DFT results

formula & space group & system & theory & remark & result & experiment \\
\hline
CaAl$_2$SiSn & P3m1 & - & PET-OMAD-S (machine-learned potential) & - & volume per atom 23.0 Å³/atom & - \\
CsGeFBr$_2$ & P2$_1$/m & - & vdW-DF2 & - & hole effective mass (harmonic mean over directions) 1.197 m_0 & - \\
rhombohedral LaAlO3 & R-3c & -0.8% uniaxial strain along [0001] & r2SCAN & - & calculated smallest direct gap 4.409 eV & unstrained LaAlO3 (perovskite, R-3c): band gap 5.6 eV \\
Al$_3$AsSb$_2$ & Imm2 & - & PET-OMat-S (machine-learned potential) & without LO-TO splitting & ω$_{max}$(Γ) 334 cm^-1 & - \\
monoclinic Ag$_2$CO$_3$ & - & applied [001]–[010] shear of +1.5% & HISS & - & lowest q = 0 optical phonon frequency ν$_{opt}$ (minus sign if imaginary) 20.03 cm^-1 & - \\
In$_4$Al$_3$P$_6$As & Cm & - & r2SCAN & without LO-TO splitting & ω$_{max}$(Γ) 436 cm^-1 & - \\
Ir$_3$PtAl$_4$ & Pmmm & - & HSE06 & - & formation energy per atom -1.12 eV atom⁻¹ & - \\
InGaS$_2$ & R3m & [0001] axis strained uniaxially by -1% & HSE12 & - & calculated smallest direct gap 2.246 eV & - \\
Rb$_2$VCl$_3$F & Immm & - & PBEsol & not the ground state & volume per atom 24.2 Å³/atom & - \\
Hg$_2$Cl$_3$I & Pmm2 & - & HSE06+D3(BJ) & doubtful: it relaxed to a cell whose proportions differ from the given one's by over 8% & volume per atom 29.8 Å³/atom & - \\
Cs$_3$Au$_3$P$_2$ & R-3m & - & SCAN & doubtful: it includes the strain energy of another functional's geometry & formation energy per atom -0.67 eV atom⁻¹ & - \\
Li2AgPO4 & I-42m & - & r2SCAN & - & formation energy per atom -2.17 eV atom⁻¹ & - \\
SrZrO3 & P63/mmc & - & r2SCAN & - & ω$_{max}$(Γ) of the simulation cell 879.5 cm^-1 & - \\
Al$_5$P$_3$Sb$_2$ & I-4m2 & - & PET-OMAD-S (machine-learned potential) & - & Voigt–Reuss–Hill shear modulus 33.12 GPa; polycrystalline Young's modulus (Hill) 85.59 GPa; elastic modulus C$_{11}$ 114.7 GPa; elastic modulus C$_{12}$ 34.90 GPa; elastic modulus C$_{13}$ 55.14 GPa; elastic modulus C$_{33}$ 97.89 GPa & - \\
Ca$_8$N$_2$P$_2$TeSe & Amm2 & - & r2SCAN & - & lowest q = 0 optical phonon frequency ν$_{opt}$ (minus sign if imaginary) -28.28 cm^-1 & - \\
La$_2$TeS & R3m & - & PET-MAD-S 1.6 (machine-learned potential) & - & elastic modulus C$_{44}$ 48.53 GPa; ν$_H$ 0.258; speed of sound (longitudinal, polycrystalline) 4.364 km s⁻¹; transverse sound velocity v$_t$ of the polycrystalline aggregate 2.493 km s⁻¹; θ$_D$^el 266.2 K & - \\
rock-salt CdS & - & [111] axis strained uniaxially by +1% & PBEsol+D3 & - & E$_{strained}$ − E$_{unstrained}$ 0.536 meV/atom; uniaxial stress σ (positive in tension) 0.885 GPa & - \\
CoPSe & Pmn2$_1$ & - & HSE06 & doubtful & calculated smallest direct gap 1.748 eV & - \\
CsNbCl$_6$ & R-3 & - & r2SCAN-L & doubtful & hole effective mass (harmonic mean over directions) 2.706 m_0 & - \\
KTlSe$_3$ & Cmc2$_1$ & - & LDA & doubtful: the gap is so narrow that the bands may be inverted & hole effective mass (harmonic mean over directions) 0.912 m_0 & - \\
NbRhPtAg & I-4m2 & - & WC & - & electronic DOS in a window of about ±0.2 eV centered on the Fermi energy 0.436 states/eV per atom; mean magnitude of the group velocity on the Fermi surface 5.407 10⁵ m/s & - \\
BaSr$_5$S$_2$Se$_4$ & Cm & - & r2SCAN & doubtful & conduction-band effective mass 0.41 m_0 & - \\
CSi4 & C2/m & - & LDA & - & calculated VBM–CBM gap 0.00 eV & Si0.8C0.2 (alloy, amorphous): band gap 2.0 eV (film, plasma-deposited from SiH4 and C2H4) \\
Ir$_2$CuGa & Fm-3m & - & r2SCAN & without LO-TO splitting & ω$_{max}$(Γ) 227 cm^-1 & - \\
Ba$_3$Hf$_3$Sb$_2$P$_4$ & P-1 & - & PET-MAD-S 1.6 (machine-learned potential) & - & formation energy per atom -1.19 eV atom⁻¹ & - \\
CsRbK$_2$Br$_4$ & P2/m & constrained to the CsRbK$_2$Cl$_4$ lattice & PBEsol & without LO-TO splitting & ω$_{max}$(Γ) 160 cm^-1 & - \\
SrYSi$_4$ & I-4m2 & - & r2SCAN+SOC & - & formation energy per atom -0.50 eV atom⁻¹ & - \\
orthorhombic CuGeO3 & Pmma & +1% biaxial strain in the (001) plane, other dimensions held & HSE06+D3(BJ) & not the ground state & magnetic moment per atom 0.20 μB per atom & - \\
WMoCSi & Pmm2 & - & r2SCAN+SOC & - & electronic DOS in a window of about ±0.2 eV centered on the Fermi energy 0.455 states/eV per atom; mean magnitude of the group velocity on the Fermi surface 3.710 10⁵ m/s & - \\
Sc2CdO4 & R3m & - & PBEsol & - & elastic modulus C$_{33}$ 238.3 GPa; elastic modulus C$_{44}$ 21.35 GPa; ν$_H$ 0.394; speed of sound (longitudinal, polycrystalline) 6.416 km s⁻¹; transverse sound velocity v$_t$ of the polycrystalline aggregate 2.688 km s⁻¹; θ$_D$^el 383.9 K & - \\
In$_2$AsN & P4/mmm & under 2 GPa & r2SCAN & - & lowest q = 0 optical phonon frequency ν$_{opt}$ (minus sign if imaginary) -178.5 cm^-1 & - \\
SrCaSc$_2$P$_2$O$_2$ & Pm & - & HSE06 & - & volume per atom 22.7 Å³/atom & - \\